Q: What does rev-vdW-DF2//r2SCAN+rVV10 give for acetone adsorbed on dried amorphous SiO2, with strained, exposed Si and 1.4 free OH per nm² (coverage 0.69 per nm², reacted: its O on 1 Si, 1 of its C on 1 O, inserted into a surface bond, and in the surface 1 Si-O bond opened) (remark: the same calculation in r2SCAN+rVV10 missed its lab check; one small patch, and a learned potential made the glass; the surface is metastable, as it has a lower form; other products may be lower)?
A: The adsorption energy with surface reaction, referenced to the gas-phase molecule (exothermic negative) is -2.01 eV.

Q: What does HSE06 ΔSCF on r2SCAN+rVV10 geometries give for an N atom (in C6H15HfN2; bonded to 2 C and Hf, and to Hf of the surface; N-C 1.46 to 1.49 Å, N-Hf 2.15 Å, N-surface Hf 2.27 Å) of the adsorbed product of the step O-Hf(NEtMe)3* → O-Hf(NEtMe)(NMeCHMe)* + HNEtMe (earlier: Hf(NEtMe)4 binds at O-H and loses NEtMe as HNEtMe) on hydroxylated m-HfO2(-111) slab with 2.3 singly coordinated and 2.3 bridge-bonded OH groups per nm² of surface (surface coverage 0.76 nm⁻²) (remark: not checked against measurements; the product may have lower forms)?
A: The XPS chemical shift of N 1s referenced to N bonded to 2 C and one Hf in TEMAHf vapor is -0.03 eV.

Task: estimate the r²SCAN result for a Ga atom (neighbours O at 1.82, 1.83 and 1.91 Å; nearest metal Zn at 2.96 Å; 1.91 Å from the defect) with the most spin in its sphere at an O vacancy (charge +1; the missing O was bonded to 1 In, 2 Ga and 1 Zn; nearest metals Ga at 1.9 Å, Ga at 2.1 Å, In at 2.3 Å, Zn at 2.5 Å and Ga at 2.9 Å) in amorphous InGaZnO4 with a low mass density of 4.75 g cm⁻³ (remark: a learned potential made the glass; this form is never the stable one in HSE06).
Answer: site-projected s spin magnetisation (PAW sphere) 0.118 electrons, p-projected spin density integrated over the atomic PAW sphere 0.099 electrons and l = 2 spin population in the atom's PAW augmentation sphere 0.003 electrons

Task: estimate the rev-vdW-DF2 result for CH2CO on Mo(321) (remark: this method missed its lab check on binding energies).
Answer: ΔG of adsorption at 200 °C and a pressure of 10 Pa, harmonic adsorbate model -1.67 eV, ΔG of adsorption at 300 °C and a pressure of 10 Pa, harmonic adsorbate model -1.39 eV and ΔG of adsorption at 400 °C and a pressure of 10 Pa, harmonic adsorbate model -1.11 eV

Task: estimate the rev-vdW-DF2//r2SCAN+rVV10 result for the reaction SH* → S* + H* (decomposition of an adsorbed fragment; the group's H moves to a surface Si atom that is two bonds from its site, and its S atom bonds to a surface Si atom that is two bonds from its site) at the two atoms of one dimer (Si-SH and Si-H) on Si(001) 2×1 surface without co-adsorbates (lateral cell area of 2.36 nm²) (remark: not checked against measurements).
Answer: ΔE to the best-site product found -0.53 eV

Q: What does HSE06 give for a Ta substitutional on Si (Ta_Si) in β-Si3N4 (charge 0, spin 1/2, about Cs symmetry, nucleus: Si with 4 N at 1.69 to 1.77 Å, 2.97 Å from the atom with the most spin) (remark: the isotropic part lacks core polarization)?
A: The Si-29 contact hyperfine constant is -44.4 MHz and the ²⁹Si dipolar hyperfine coupling T (A∥ = a_iso + 2T) is -1.32 MHz.

Q: What does rev-vdW-DF2//r2SCAN+rVV10 give for bis(ethylcyclopentadienyl)ruthenium adsorbed on a full inhibitor layer of acetylacetone (enol) (bound by Hacac + OH* → C5H7O2* + H2O; 3.6 per nm²) on amorphous Al2O3 film surface with an areal OH density of 7.2/nm² (slab cell with a surface area of 1.11 nm²) (remark: not checked against measurements; crowded by its periodic images; one patch of a glass that a learned potential made; the slab has a lower form)?
A: The adsorption energy for molecular (undissociated) adsorption, negative if favourable is -0.66 eV.

Task: estimate the LAK + Landauer transport result for Ti substituting for Al at the Σ3 (112)[1-10] symmetric tilt grain boundary in CsCl-type NiAl (2.49 solute atoms per nm²) (remark: the same calculation in r2SCAN missed its lab check on pure metals' clean boundaries; may not be converged).
Answer: excess specific resistance relative to the clean boundary 0.253 fΩ m², resistance-area product 0.559 fΩ m², mean electron reflection probability 36.9 % and Landauer–Büttiker conductance per unit area 0.6598 ×10¹⁵ S/m²

Task: estimate the ωB97M-V/SMD//B3LYP-D4 with no outer waters result for aqueous [Ti(C5HF6O2)(OH)3(H2O)] (distorted octahedral, singlet, ligand bound by 2 carbonyl O; ligand, in any protonation state: hexafluoroacetylacetonate).
Answer: lowest Wiberg bond order from Ti to the ligand's carbonyl O 0.32, highest Wiberg bond order from Ti to the ligand's carbonyl O 0.36, smallest Wiberg bond order among the Ti–OH bonds 0.98, maximum titanium–hydroxide bond order (Wiberg) 1.00 and Wiberg bond index between titanium and the aqua ligand 0.23

Task: estimate the rev-vdW-DF2 on r2SCAN+rVV10 geometries result for the reaction Si-H + H2S → Si-SH + H2 of one molecule with one Si-H bond in hydrogenated amorphous silicon carbonitride (SiCN:H) with 39% H (modelled as Si36N22C28H54) (at one 1.5 Å bond picked as typical, with the attacked Si bonded to 1 H, 1 N and 2 C, and the leaving H to 1 Si) (remark: not checked against measurements; the glass is a bond-switching model).
Answer: energy of the pre-reaction complex relative to the gas-phase molecule and the bare glass -0.46 eV

Q: What does r2SCAN+rVV10 give for tetragonal (P42/nmc) ZrO2 with Ga on 3.12% of the cation sites and Ta on 3.12% of the cation sites (stress-free, one quasi-random Zr30GaTaO64 cell)?
A: The cell volume normalized per cation site is 33.50 Å³.

Q: What does a mean-field microkinetic model on r2SCAN+rVV10//rev-vdW-DF2 (worse than guessing on published processes) give for thermal atomic layer deposition of NiSi2 from Ni(CH2CHCH2)2, followed by Si2Cl6 and then H2, on the Si-terminated NiSi2(111) surface (doses: 10 Pa for 2 s then 100 Pa for 10 s then 100 Pa for 10 s, with 5 s purges) (remark: this model missed its lab check; growth from the precursor alone may be false; the model has no sink for the precursor's carbon, so any that stays limits growth; saturation is unsure, as dense layers rebuild the surface; unlimited, CVD-like growth from an endless supply of gas, off the film's composition, with solid C favoured)?
A: The net number of Ni atoms deposited per unit area per cycle at 300 °C is 6.0 atoms/nm², the net number of Si atoms deposited per unit area per cycle at 300 °C is 0.0077 atoms/nm², the net number of Ni atoms deposited per unit area per cycle at 400 °C is 250 atoms/nm² and the net number of Si atoms deposited per unit area per cycle at 400 °C is 0.044 atoms/nm².

Task: estimate the rev-vdW-DF2 result for COH on Al/Rh-terminated RhAl(110) (remark: this method missed its lab check).
Answer: formation energy (gas-phase references: CH4, H2O, H2) 1.87 eV